First-principles data

At the r2SCAN level, ordered Mg0.4Hg0.6S (R-3m) shows a density of states within about 0.2 eV of the Fermi level of 0.262 states/eV per atom. According to HSE06, TiLi (P4/nmm) has a density of states within about 0.2 eV of the Fermi level of 0.714 states/eV per atom and a mean Fermi velocity of 3.365 10⁵ m/s. According to PBEsol, MoV6 (R-3) ((0001)-plane biaxial strain: -1.5%) has a density of states within about 0.2 eV of the Fermi level of 1.435 states/eV per atom, an energy relative to the unstrained cell of 3.807 meV/atom and a mean in-plane stress, positive in tension of -2.654 GPa. At the r2SCAN level, LiMoTa2 (P4/mmm) shows a density of states within about 0.2 eV of the Fermi level of 0.748 states/eV per atom, a mean Fermi velocity of 3.983 10⁵ m/s, a Drude plasma energy (mean over directions) of 5.472 eV, a Drude plasma energy (in the basal plane) of 5.626 eV, a Drude plasma energy (along c) of 5.152 eV and a resistivity times mean free path, ρλ (mean over directions) of 8.841 10⁻¹⁶ Ω m². At the LDA level, Al2Mo (Cmmm) shows a density of states within about 0.2 eV of the Fermi level of 0.717 states/eV per atom. At the r2SCAN+rVV10 level, Al3CoTa2 (R-3m) (at 7.5 GPa) shows a density of states within about 0.2 eV of the Fermi level of 0.720 states/eV per atom. According to LDA, SnLi2STe2 (P3m1) has a density of states within about 0.2 eV of the Fermi level of 0.497 states/eV per atom. At the PBEsol+SOC level, TaFeIr2 (I-4m2) (remark: not the ground state) shows a density of states within about 0.2 eV of the Fermi level of 1.115 states/eV per atom, a largest spin moment on one atom of 2.095 μB and a largest orbital moment on one atom, in size of 0.125 μB. According to optB88-vdW, Lu2N (P-3m1) (remark: doubtful: the cell isn't fully relaxed) has a density of states within about 0.2 eV of the Fermi level of 0.960 states/eV per atom and a mean Fermi velocity of 2.689 10⁵ m/s. At the vdW-DF-cx level, Zr3SiSe (Cmcm) (+2.4% biaxial strain in the (001) plane, other dimensions held) shows a density of states within about 0.2 eV of the Fermi level of 0.677 states/eV per atom. At the HSE06 level, Sc3Te2Se (P-3m1) shows a density of states within about 0.2 eV of the Fermi level of 0.582 states/eV per atom. According to r2SCAN, Ga3ZnSr3Si2 (P-62m) has a density of states within about 0.2 eV of the Fermi level of 0.279 states/eV per atom.